Within r²SCAN, neutral zirconium on the platinum site (site 2 of 4) in monoclinic zirconium titanium platinum silicide (ZrTi3Pt4Si4) in Pm (24-atom host supercell) is found to have a mean outward relaxation of the nearest neighbours around the defect of 0.036 Å and a largest displacement magnitude among host-lattice atoms of 0.154 Å.

A substitutional aluminum impurity at the tin site in a sheet of niobium tin sulfide (NbSn2S6) (1 out of 8) was studied in HSE, where its density of states N(E) averaged over approximately E_F ± 0.4 eV equals 0.181 states/eV per atom.

Within GGA-PBEsol, monoclinic Ba2Y4Se3S3 in C2/m is found to have a cell volume per atom of 24.7 Å3/atom.

Within PET-MAD-S 1.6 (machine-learned potential), Sc2AlN3 in P21/m (remark: without LO-TO splitting) is found to have a highest Γ-point phonon frequency of 744 1/cm.

Within r²SCAN, neutral ruthenium on the magnesium site in orthorhombic magnesium ruthenium oxide (MgRuO4) in Pnc2 (24-site supercell, all Δμ = 0 relative to the elemental phases) is found to have a formation enthalpy of 2.00 eV.

Within PBEsol+U, As substituting for Cu in LaCuO3 in R-3c (25% As) is found to have a density of states N(E) averaged over approximately E_F ± 0.4 eV of 0.234 states/eV per atom.

the B1 scandium monoselenide(110) surface (film 9.5 angstroms in thickness) was studied in BEEF-vdW (remark: doubtful: it includes the strain energy of another functional's geometry), where its surface formation energy equals 0.81 J/m2.

orthorhombic gallium tantalate in Pnc2 was studied in SevenNet-0 (machine-learned potential), where its cell volume per atom equals 11.0 Å3/atom.

Within rev-vdW-DF2, Bi4Sb2Se9 in C2/m is found to have a ΔH_f of -0.34 eV per atom.

The (110) surface of AgCuAu2Sn2 in Cmme (10.6 Å film) was studied in r²SCAN, where its mean NN distance equals 2.687 Å, its extent of the slab's atomic coordinates along the surface normal equals 8.612 Å and its separation of the closest pair of atoms equals 2.625 Å.

tetragonal Hf3Zr2C2N3 in I4mm was studied in SevenNet-0 (machine-learned potential), where its modulus of rigidity (Hill average) equals 119.2 GPa, its Young's modulus E in the Hill approximation equals 307.2 GPa, its C11 equals 393.4 GPa, its C12 equals 200.0 GPa, its C13 equals 131.1 GPa and its C33 equals 474.6 GPa.

The (110) surface plane of cubic PtNiAl2 intermetallic in Fm-3m (film 6.3 angstroms in thickness) was studied in r²SCAN, where its mean NN distance equals 2.519 Å, its extent of the slab's atomic coordinates along the surface normal equals 4.366 Å and its separation of the closest pair of atoms equals 2.441 Å.